Computed values

HSE06 on r²SCAN+rVV10 geometries run on free-standing (100) slab of polar orthorhombic (Pca21) ZrO2 with 2 cation layers, polar c axis, coverage of 2 H2O per 26 Å² on each face (remark: not checked against measurements; sensitive to the arrangement of H; the k-mesh can miss a band edge) finished: ionization energy averaged over both surfaces = 7.18 eV, Eea averaged over the two sides = 1.27 eV, calculated energy gap (counting any surface states) = 5.91 eV
HSE06 on r²SCAN+rVV10 geometries run on unsupported (111) nanosheet comprising 4 cationic layers of m-Hf0.5Zr0.5O2 (P21/c), bare, with alternating planes of hafnium and zirconium (remark: this method missed its lab check; the k-mesh can miss a band edge) finished: bulk-referenced ionization potential (average of the two surfaces) = 7.99 eV